First-principles data

| Formula | Case | Functional | Remark | E_act vs. separately adsorbed reactants [eV] |
|---|---|---|---|---|
| reaction Ru(CH2CHCH2)2(cod)* + O* → Ru(CH2CHCH2)(CH2CHCH)(cod)* + OH* on Ru(0001) | cod: 1,5-cyclooctadiene | rev-vdW-DF2 | this method missed its lab check; a lower path, on which other bonds change too, may exist | 1.24 |